At the GGA-PBE level, Zr4CoPt15 (P4/mmm) shows an a of 4.018 Å and a unit cell dimension c of 20.10 Å.
At the PBE+D3(BJ) level, In4Te2SeS (P3m1) (-0.5% uniaxial strain along [11-20]) shows an a of 4.144 Å, a unit cell dimension c of 16.75 Å, a D_calc of 5.522 g/cc, an average nearest-neighbor distance of 2.713 Å, a min. Te–1NN distance of 2.808 Å and a distance from tellurium to the furthest atom in its first coordination sphere of 2.812 Å.